First-principles data

r2SCAN meta-GGA predicts that the Ga_Si defect in fluorite-type cobalt disilicide (1 out of 16) has a D(E) averaged from about 0.4 eV below to about 0.4 eV above EF of 0.370 states/eV per atom.